DFT results

intermetallic Mg₂La₃Ga₉ in C2/m, monoclinic, neutral V_{La} (next to 14 Ga and 2 Mg), supercell size: 28 atoms, reference: pure elements by SevenNet-0 (machine-learned potential) => formation enthalpy 2.26 eV
La₅B₂N₄O₂ in P-1, triclinic, neutral V_{O}, supercell size: 26 atoms, reference: pure elements by MACE-MPA-0 (machine-learned potential) => formation enthalpy 6.34 eV
yttrium palladium zinc germanide (YPdZnGe₂) in I-4m2, tetragonal, neutral V_{Zn}, supercell size: 25 atoms, reference: pure elements by SevenNet-0 (machine-learned potential) => formation enthalpy -0.05 eV
scandium rhodium germanide (Sc₆Rh₅Ge) in Immm, orthorhombic, neutral V_{Rh} (site 1 of 3), supercell size: 24 atoms, reference: pure elements by HSE06 hybrid DFT (remark: doubtful: it includes the strain energy of another functional's geometry) => formation enthalpy 2.22 eV